Compound & Case & Theory & Remark & 50 eV total electron ionisation (EI) cross-section [Å²] & 70 eV total electron ionisation (EI) cross-section [Å²] & 100 eV total electron ionisation (EI) cross-section [Å²] & 200 eV total electron ionisation (EI) cross-section [Å²] & 500 eV total electron ionisation (EI) cross-section [Å²] & 1000 eV total electron ionisation (EI) cross-section [Å²] \\
\hline
gaseous Ir(iPr-amd)(C2H4) & name: (N,N'-diisopropylacetamidinato)(ethylene)iridium & binary-encounter-Bethe (BEB) theory on G0W0 levels//ωB97X-D3(BJ) & not checked against measurements & 42.0 & 43.7 & 42.0 & 33.0 & 19.2 & 11.6 \\